compound  symmetry  case  method  remark  result
rhombohedral Bi$_2$Se$_3$  -  +0.8% isotropic strain within the (0001) plane  GFN1-xTB (tight binding)  -  lowest zone-center optical phonon frequency (negative if imaginary) 46.01 cm⁻¹
Hg$_2$Zn$_6$S$_7$Se  P3m1  -  Stillinger-Weber (force field)  -  lowest zone-center optical phonon frequency (negative if imaginary) 25.02 cm⁻¹
Hg5Se2Te3  R3m  +2% biaxial strain in the (001) plane  SevenNet-l3i5 (machine-learned potential)  -  lowest zone-center optical phonon frequency (negative if imaginary) 15.52 cm⁻¹
CaVCl5  C2/c  -  PET-OMat-S (machine-learned potential)  -  lowest zone-center optical phonon frequency (negative if imaginary) -54.35 cm⁻¹
Sr2N  R-3m  -  WC  -  lowest zone-center optical phonon frequency (negative if imaginary) 107.5 cm⁻¹
fluorite-type CoSi$_2$  -  +2.4% [111] uniaxial strain, lateral dimensions fixed  DFT-LDA  -  lowest zone-center optical phonon frequency (negative if imaginary) 318.4 cm⁻¹
CdF$_2$  -  2D sheet  r²SCAN  -  lowest zone-center optical phonon frequency (negative if imaginary) 258.1 cm⁻¹
ZrGeO4  Cmmm  -  GGA-PBEsol  -  lowest zone-center optical phonon frequency (negative if imaginary) 122.7 cm⁻¹; ε$_∞$ (isotropic average) 4.934; directionally averaged long-wavelength refractive index 2.221
Re2S3Se  P3m1  -  PBE+D3(BJ)  -  lowest zone-center optical phonon frequency (negative if imaginary) 29.04 cm⁻¹
wurtzite HgS  -  -  Stillinger-Weber (force field)  -  lowest zone-center optical phonon frequency (negative if imaginary) 54.83 cm⁻¹
KCdSb  P4/nmm  -3% biaxial (001) strain at constant perpendicular cell length  r²SCAN  doubtful: the k-mesh, or the interpolation on it, may be too coarse  lowest zone-center optical phonon frequency (negative if imaginary) 25.46 cm⁻¹
RuVO$_4$  P-42$_1$m  -  SevenNet-l3i5 (machine-learned potential)  doubtful: it relaxed to a cell whose proportions differ from the given one's by over 8%  lowest zone-center optical phonon frequency (negative if imaginary) 119.5 cm⁻¹
AlInO$_3$  R-3  -  GGA-PBEsol  -  lowest zone-center optical phonon frequency (negative if imaginary) 143.2 cm⁻¹; ε$_∞$ (isotropic average) 4.133; directionally averaged long-wavelength refractive index 2.033; birefringence (n$_e$ − n$_o$) 0.020
VZrCN  P3m1  -  SevenNet-0 (machine-learned potential)  -  lowest zone-center optical phonon frequency (negative if imaginary) 98.45 cm⁻¹
In$_4$As$_3$P  P-43m  +0.8% isotropic strain within the (001) plane  PET-OMat-S (machine-learned potential)  -  lowest zone-center optical phonon frequency (negative if imaginary) 54.30 cm⁻¹
SrAuBi  P6$_3$/mmc  +1% isotropic strain within the (10-10) plane  GGA-PBE  -  lowest zone-center optical phonon frequency (negative if imaginary) -25.02 cm⁻¹